SiC [F-43m], under (110)[001] shear, all other stress components relaxed / HSE06 on r2SCAN geometries (remark: on a coarse k-mesh that may miss the band edges) / band gap at the r2SCAN maximum stress: 1.00 eV
Ge [Fd-3m], ordered alloy with Ga substituting for 1 of 16 Ge atoms, charge-neutral Ge15Ga cell with F-43m symmetry, sheared on the (111) plane in the [11-2] direction, remaining stresses relaxed to zero / r2SCAN (remark: on a coarse k-mesh that may miss the band edges) / Eg at the highest stress reached in r2SCAN (highest filled to lowest empty state, 0 if the impurity supplies carriers): 0.00 eV